* monoclinic FeCr2Se4 in C2/m: r²SCAN shifted to the HSE06 gap birefringence at 589 nm 0.324
* V3O7 in P21: r²SCAN+U shifted to the HSE06 gap birefringence at 589 nm 0.398
* orthorhombic LaCeTi2O6 in Pmn21: r²SCAN+U shifted to the HSE06 gap birefringence at 589 nm 0.324
* PaSe4Br6 in P-1: r²SCAN+rVV10 shifted to the HSE06 gap birefringence at 589 nm 0.748, onset of direct absorption at 1 per μm 1.22 eV
* orthorhombic Sr2ZnUS5 in Cmc21: r²SCAN shifted to the HSE06 gap birefringence at 589 nm 0.410